First-principles data

Q: What does LDA give for trigonal ScAgSe2 in P-3m1 (-0.75% biaxial strain in the (0001) plane) (remark: doubtful: the gap is so narrow that the bands may be inverted)?
A: The electron band mass is 0.36 mₑ.

Task: estimate the GGA-PBEsol result for rock-salt sodium chloride.
Answer: electron band mass 0.39 mₑ